When tetragonal Cu2Cd [I4/mmm, No. 139] is calculated with PBE, the DOS near EF (about ±0.2 eV) is 0.294 states/eV per atom and the mean carrier speed at the Fermi energy is 10.96 10⁵ m/s. When NiCu3Al4 [P4/mmm] is calculated with SCAN, the DOS near EF (about ±0.2 eV) is 0.220 states/eV per atom. When cubic ZnMnBe4 [F-43m, No. 216] is calculated with PBEsol, the DOS near EF (about ±0.2 eV) is 0.313 states/eV per atom, the spin polarisation in the vicinity of the Fermi level is -63.38 % and the maximum site-projected spin moment is 2.472 μB. When rhombohedral ordered Hf0.2Zr0.4Ti0.4N [R3m, No. 160] is calculated with PBEsol, the DOS near EF (about ±0.2 eV) is 0.369 states/eV per atom. When D022 Al3Mo is calculated with r2SCAN, the DOS near EF (about ±0.2 eV) is 0.674 states/eV per atom and the mean carrier speed at the Fermi energy is 3.579 10⁵ m/s. We ran PBE on tetragonal TiHf2C2N [I4mm, No. 107] and found that its DOS near EF (about ±0.2 eV) is 0.233 states/eV per atom, its ħω_p (directional average) is 5.205 eV, its intraband plasma frequency ωp (E ∥ ab) is 5.321 eV, its Drude plasma energy ħω_p along the c axis is 4.965 eV, its mean ρ0 × λ over crystal directions is 13.45 10⁻¹⁶ Ω m² and its ab-plane ρ × λ is 13.17 10⁻¹⁶ Ω m². We ran PBE+D3(BJ) on monoclinic TaHfS2Se2 [Pm, No. 6] (+3% biaxial strain in the (100) plane, other dimensions held) and found that its DOS near EF (about ±0.2 eV) is 0.403 states/eV per atom, its E_strained − E_unstrained is 19.39 meV/atom and its ⟨σ∥⟩ (tension positive) is 4.661 GPa. We ran rev-vdW-DF2 on NbReS4 [P-6m2] and found that its DOS near EF (about ±0.2 eV) is 0.766 states/eV per atom and its maximum site-projected spin moment is 0.000 μB.